Simulation summary

With DFT-r2SCAN, we obtain for YThFe4Ge2Si2 [P4/mmm] (remark: the magnetic order is undecided) a largest atomic magnetic moment of 2.76 μ_B, a volume magnetization μ_0M of 0.00 T, an unsigned degree of spin polarisation at E_F of 0.0 % and an E(lowest non-FM order) − E(FM) of -3.3 meV per magnetic atom.
With DFT-r2SCAN, we obtain for CaBe2Ge2-type Co2P2U (remark: the magnetic order is undecided) a largest atomic magnetic moment of 1.91 μ_B, a volume magnetization μ_0M of 0.00 T, an unsigned degree of spin polarisation at E_F of 0.0 % and an E(lowest non-FM order) − E(FM) of -74 meV per magnetic atom.
Calculations on F3FeNiO [P-1, #2] with r2SCAN+rVV10 yield a largest atomic magnetic moment of 3.79 μ_B, a volume magnetization μ_0M of 0.54 T and an E(lowest non-FM order) − E(FM) of -96.8 meV per magnetic atom.
With DFT-PBE, we obtain for the Gd-Co-Sn compound Gd6Co2Sn [Immm, #71] a largest atomic magnetic moment of 7.02 μ_B, a volume magnetization μ_0M of 2.15 T and an unsigned degree of spin polarisation at E_F of 16 %.
With r2SCAN+D3, we obtain for Cl4EuLa3O4 [P4mm, #99] a largest atomic magnetic moment of 5.98 μ_B, a volume magnetization μ_0M of 0.31 T and an E(lowest non-FM order) − E(FM) of 0.0 meV per magnetic atom.
Calculations on MnNb2S4 (manganese niobium sulfide) [Pc, #7] with r2SCAN+rVV10 yield a largest atomic magnetic moment of 4.15 μ_B, a volume magnetization μ_0M of 0.00 T and an E(lowest non-FM order) − E(FM) of -35.3 meV per magnetic atom.
With r2SCAN+rVV10, we obtain for FeH3O3 [R3c, #161] a largest atomic magnetic moment of 3.89 μ_B, a volume magnetization μ_0M of 0.00 T and an E(lowest non-FM order) − E(FM) of -230 meV per magnetic atom.
With DFT-r2SCAN, we obtain for La2AuN (lanthanum gold nitride) [P63/mmc, #194] a largest atomic magnetic moment of 0.09 μ_B, a volume magnetization μ_0M of 0.09 T, an unsigned degree of spin polarisation at E_F of 13 % and an E(lowest non-FM order) − E(FM) of 2 meV per magnetic atom.
With DFT-r2SCAN, we obtain for KPd4F4 (potassium palladium fluoride) [Cmmm, #65] (remark: the magnetic order is undecided) a largest atomic magnetic moment of 0.88 μ_B, a volume magnetization μ_0M of 0.33 T, an unsigned degree of spin polarisation at E_F of 91 % and an E(lowest non-FM order) − E(FM) of 0.0 meV per magnetic atom.
With r2SCAN+U+rVV10, we obtain for FeMoI5 [C2/m] a largest atomic magnetic moment of 3.59 μ_B, a volume magnetization μ_0M of 0.00 T and an E(lowest non-FM order) − E(FM) of -57.5 meV per magnetic atom.
Calculations on PbCu2F6 [C2] with DFT-r2SCAN yield a largest atomic magnetic moment of 0.74 μ_B, a volume magnetization μ_0M of 0.00 T and an E(lowest non-FM order) − E(FM) of -44 meV per magnetic atom.
Calculations on Cs2Mn2CrSe4 (cesium manganese chromium selenide) [Ibam, #72] with DFT-r2SCAN yield a largest atomic magnetic moment of 4.11 μ_B, a volume magnetization μ_0M of 0.00 T and an E(lowest non-FM order) − E(FM) of -222 meV per magnetic atom.